r2SCAN ΔSCF on r2SCAN+rVV10 geometries gives a C atom (in C12H10Co2O6; bonded to H, C and 2 Co) of reacted dicobalt hexacarbonyl tert-butylacetylene (rearranged) on clean Al(111) (adsorption density 0.91 nm⁻²) (remark: its lab check passed, but had no case like this; other products may be lower; a charge-transfer final state, so the main line may lie higher) a C 1s core-level binding energy relative to EF (calibrated against one experimental peak) of 284.03 eV.

HSE06 ΔSCF on r2SCAN+rVV10 geometries gives a C atom (in C5H7NiO2; bonded to O and 2 C; one of 2 alike) of the adsorbed product of the step O-H* + Ni(acac)2 → O-Ni(acac)* + Hacac on (101)-oriented α-cristobalite SiO2 with a single-silanol surface concentration of 4.9 × 10¹⁴ cm⁻² (adsorption density 0.61 nm⁻²) (remark: its lab check passed, but had no case like this; the product may have lower forms) a C 1s binding energy (referenced to the vacuum level of the adsorbate-free surface, calibrated to one measured line) of 292.98 eV.

PBEsol ΔSCF on r2SCAN+rVV10 geometries predicts that a C atom (bonded to 3 H and O; one of 3 alike) of intact adsorbed Si(nPr)(OMe)3 on hydroxylated (001) face of anatase-phase TiO2 bearing 4.7 terminal OH groups per square nanometer (adsorption density 0.78 nm⁻²) (remark: its lab check passed, but had no case like this; the real surface's full reconstruction is left out) has a C 1s binding energy (referenced to the vacuum level of the adsorbate-free surface, calibrated to one measured line) of 291.85 eV.

r2SCAN ΔSCF on r2SCAN+rVV10 geometries gives a C atom (in C4H10GaO3; bonded to 3 H and C) of the adsorbed product of the step O-GaEt2* + O3 → O-GaEt(CH2CH2-OOOH)* (earlier: GaEt3 binds at O-H and loses Et as C2H6) on hydroxylated β-Ga2O3(010), with 5.8 terminal OH and 5.8 bridging OH per nm² (coverage 0.73 per nm²) (remark: its lab check passed, but had no case like this; the product may have lower forms) a C 1s binding energy (referenced to the vacuum level of the adsorbate-free surface, calibrated to one measured line) of 289.59 eV.

PBEsol ΔSCF on r2SCAN+rVV10 geometries gives a C atom (bonded to H, 2 C and Ru; one of 10 alike) of intact adsorbed RuCp2 on bare (10-10) β-Si3N4 (adsorption density 0.76 nm⁻²) (remark: its lab check passed, but had no case like this) a C 1s binding energy (referenced to the vacuum level of the adsorbate-free surface, calibrated to one measured line) of 291.60 eV.

PBEsol ΔSCF on r2SCAN+rVV10 geometries predicts that a C atom (in CH2; bonded to 2 H, and to 2 Ge of the surface) of reacted CH2 (inserted into a surface Ge-Ge bond) on bare Ge(100) in the p(2×2) buckled-dimer reconstruction (adsorption density 0.78 nm⁻²) (remark: other products may be lower) has a C 1s binding energy (referenced to the vacuum level of the adsorbate-free surface, calibrated to one measured line) of 288.40 eV.

HSE06 ΔSCF on r2SCAN+rVV10 geometries predicts that a C atom (bonded to H, 2 C and Hf; one of 5 alike) of intact adsorbed HfCp(NMe2)3 on clean GaAs(110) surface (adsorption density 0.74 nm⁻²) (remark: its lab check passed, but had no case like this) has a C 1s binding energy (referenced to the vacuum level of the adsorbate-free surface, calibrated to one measured line) of 289.96 eV.

HSE06 ΔSCF on r2SCAN+rVV10 geometries gives a C atom (bonded to 3 H and S) of intact adsorbed MeSH on fluorinated monoclinic HfO2(-111), with 18.3 F per nm² (coverage 0.76 per nm²) (remark: its lab check passed, but had no case like this; the surface is metastable, as it has a lower form; a bond of the surface opens) a C 1s binding energy (referenced to the vacuum level of the adsorbate-free surface, calibrated to one measured line) of 291.58 eV.

PBEsol ΔSCF on r2SCAN+rVV10 geometries predicts that a C atom (bonded to 3 H and C; C-C 1.47 Å) of intact adsorbed acetylacetone (enol) on AlN(0001) with 0.75 F per top-layer Al atom (adsorption density 1.00 nm⁻²) (remark: its lab check passed, but had no case like this; the slab has an unscreened polarization field; the slab's own field lowers the top's lines by roughly 0.55 eV against the substrate's; a bond of the surface opens) has a C 1s binding energy (referenced to the vacuum level of the adsorbate-free surface, calibrated to one measured line) of 290.58 eV.

PBEsol ΔSCF on r2SCAN+rVV10 geometries gives a C atom (bonded to 2 H, N and C; one of 4 alike) of intact adsorbed Hf(NEtMe)4 on clean Mo(110) (adsorption density 0.65 nm⁻²) (remark: its lab check passed, but had no case like this) a C 1s core-level binding energy relative to EF (calibrated against one experimental peak) of 285.56 eV.

r2SCAN ΔSCF on r2SCAN+rVV10 geometries gives a C atom (bonded to 2 H, C and S) of intact adsorbed EtSH on bare zinc-blende ZnS(110) (adsorption density 0.82 nm⁻²) (remark: its lab check passed, but had no case like this) a C 1s binding energy (referenced to the vacuum level of the adsorbate-free surface, calibrated to one measured line) of 291.12 eV.

RPBE ΔSCF on r2SCAN+rVV10 geometries predicts that a C atom (in CH3Zn; bonded to 3 H and Zn) of reacted ZnMe2 (split into CH3Zn (on Co) and CH3 (on Co)) on clean Co(0001) (adsorption density 1.19 nm⁻²) (remark: its lab check passed, but had no case like this; other products may be lower; the hole is probably overscreened in this small cell; a charge-transfer final state, so the main line may lie higher) has a C 1s core-level binding energy relative to EF (calibrated against one experimental peak) of 283.17 eV.

HSE06 ΔSCF on r2SCAN+rVV10 geometries predicts that a C atom (in C3H7Cl2Si; bonded to 2 H, C and Si) of reacted Si(nPr)Cl3 (split into C3H7Cl2Si (on Cu and O) and Cl (on Cu)) on clean Cu2O(111) surface (adsorption density 0.81 nm⁻²) (remark: its lab check passed, but had no case like this; another termination may be more stable; the surface is metastable, as it has a lower form; includes a rearrangement of the slab; other products may be lower) has a C 1s binding energy (referenced to the vacuum level of the adsorbate-free surface, calibrated to one measured line) of 290.08 eV.

PBEsol ΔSCF on r2SCAN+rVV10 geometries gives a C atom (in C11H10Co2O5; bonded to O and Co; C-O 1.14 Å, C-Co 1.72 Å) of the adsorbed product of the step CCTBA → CO* + C11H10Co2O5* (CCTBA dissociates at its Co-C bond) on clean Pt(111) (adsorption density 0.94 nm⁻²) (remark: its lab check passed, but had no case like this; the program warned about the relaxation's electronic state; the product may have lower forms) a C 1s core-level binding energy relative to EF (calibrated against one experimental peak) of 286.18 eV.

r2SCAN ΔSCF on r2SCAN+rVV10 geometries gives a C atom (in C2H5Zn; bonded to 3 H and C) of the adsorbed product of the step O-H* + ZnEt2 → O-ZnEt* + C2H6 on chlorinated α-Al2O3(0001), with 5.1 terminal Cl and 5.1 bridging OH per nm² (coverage 0.73 per nm²) (remark: its lab check passed, but had no case like this; the product may have lower forms) a C 1s binding energy (referenced to the vacuum level of the adsorbate-free surface, calibrated to one measured line) of 289.94 eV.

HSE06 ΔSCF on r2SCAN+rVV10 geometries gives a C atom (bonded to 3 H and N; one of 3 alike) of intact adsorbed NMe3 on hydroxylated monoclinic ZrO2(-111), with 4.5 bridging OH per nm² (coverage 0.75 per nm²) (remark: its lab check passed, but had no case like this) a C 1s binding energy (referenced to the vacuum level of the adsorbate-free surface, calibrated to one measured line) of 290.31 eV.

PBEsol ΔSCF on r2SCAN+rVV10 geometries predicts that a C atom (bonded to 2 H, N and C; one of 6 alike) of intact adsorbed Ta(NtBu)(NEt2)3 on bare Ir(111) (coverage 0.63 per nm²) (remark: its lab check passed, but had no case like this) has a C 1s core-level binding energy relative to EF (calibrated against one experimental peak) of 284.87 eV.

r2SCAN ΔSCF on r2SCAN+rVV10 geometries predicts that a C atom (in C4H10Al; bonded to 2 H, C and Al; C-C 1.54 Å, C-Al 2.07 Å) of reacted AlEt3 (split into C4H10Al (on O) and C2H5 (on Zn)) on hydroxylated (0001) surface of wurtzite ZnO with 5.6 bridging OH groups per nm² (adsorption density 0.92 nm⁻²) (remark: its lab check passed, but had no case like this; the slab has an unscreened polarization field; the slab's own field lowers the top's lines by roughly 0.2 eV against the substrate's; other products may be lower) has a C 1s binding energy (referenced to the vacuum level of the adsorbate-free surface, calibrated to one measured line) of 287.14 eV.

PBEsol ΔSCF on r2SCAN+rVV10 geometries gives a C atom (bonded to 2 H, N and C; one of 4 alike) of intact adsorbed SiH2(NEt2)2 on bare Si(100) in the p(2×2) buckled-dimer reconstruction (adsorption density 0.42 nm⁻²) (remark: its lab check passed, but had no case like this; partly dissociated, with a bond stretched by over 18%; at best metastable, as a reacted form is lower) a C 1s binding energy (referenced to the vacuum level of the adsorbate-free surface, calibrated to one measured line) of 290.52 eV.

PBEsol ΔSCF on r2SCAN+rVV10 geometries predicts that a C atom (in C2H5S; bonded to 2 H, C and S) of reacted EtSH (split into C2H5S (on C) and H (on C)) on bare diamond(100), with symmetric dimers (2×1) (adsorption density 0.99 nm⁻²) (remark: its lab check passed, but had no case like this; other products may be lower) has a C 1s binding energy (referenced to the vacuum level of the adsorbate-free surface, calibrated to one measured line) of 290.57 eV and a XPS chemical shift of C 1s from the substrate component of -0.50 eV.

r2SCAN ΔSCF on r2SCAN+rVV10 geometries predicts that a C atom (bonded to H and 2 C, and to Ta of the surface; C-C 1.36 to 1.47 Å, C-surface Ta 2.85 Å; one of 2 alike) of intact adsorbed MgCp2 on clean, distorted cubic TaN(100) surface (adsorption density 0.65 nm⁻²) (remark: its lab check passed, but had no case like this; the thin slab distorts; the surface is metastable, as it has a lower form; partly dissociated, with a bond stretched by over 18%; the slab is probably too thin, so it may be 0.4 eV off) has a C 1s core-level binding energy relative to EF (calibrated against one experimental peak) of 284.57 eV.

r2SCAN ΔSCF on r2SCAN+rVV10 geometries gives a C atom (in C3H9Si; bonded to 3 H and Si) of the adsorbed product of the step SiMe3(NMe2) → SiMe3* + NMe2* on clean Ru(0001) (adsorption density 0.99 nm⁻²) (remark: its lab check passed, but had no case like this; the product may have lower forms) a C 1s core-level binding energy relative to EF (calibrated against one experimental peak) of 283.69 eV.

RPBE ΔSCF on r2SCAN+rVV10 geometries predicts that a C atom (bonded to 2 H and 2 C; one of 2 alike) of intact adsorbed (1,3-cyclohexadiene)(methylcyclopentadienyl)iridium on bare Cu(111) (coverage 0.67 per nm²) (remark: its lab check passed, but had no case like this; partly dissociated, with a bond stretched by over 18%; a charge-transfer final state, so the main line may lie higher) has a C 1s core-level binding energy relative to EF (calibrated against one experimental peak) of 285.12 eV.

HSE06 ΔSCF on r2SCAN+rVV10 geometries predicts that a C atom (in C4H13N2OTi; bonded to 3 H and N; C-N 1.47 Å; one of 2 alike) of the adsorbed product of the step O-Ti(NMe2)3* + H2O → O-Ti(NMe2)2(OH)* + HNMe2 (earlier: Ti(NMe2)4 binds at O-H and loses NMe2 as HNMe2) on amorphous Ta2O5 with 4.7 OH groups/nm² (adsorption density 0.79 nm⁻²) (remark: its lab check passed, but had no case like this; one small patch, and a learned potential made the glass; the surface is metastable, as it has a lower form; the product may have lower forms) has a C 1s binding energy (referenced to the vacuum level of the adsorbate-free surface, calibrated to one measured line) of 289.63 eV.

HSE06 ΔSCF on r2SCAN+rVV10 geometries predicts that a C atom (bonded to 3 H and Si; one of 2 alike) of intact adsorbed SiMe2(NMe2)2 on bare MgO(100) (coverage 0.71 per nm²) (remark: its lab check passed, but had no case like this) has a C 1s binding energy (referenced to the vacuum level of the adsorbate-free surface, calibrated to one measured line) of 289.51 eV.

HSE06 ΔSCF on r2SCAN+rVV10 geometries gives a C atom (bonded to H and 2 C) of intact adsorbed acetylacetone (enol) on bixbyite In2O3 exposing an adsorbate-free (111) plane (adsorption density 0.56 nm⁻²) (remark: at best metastable, as a reacted form is lower) a C 1s binding energy (referenced to the vacuum level of the adsorbate-free surface, calibrated to one measured line) of 288.70 eV.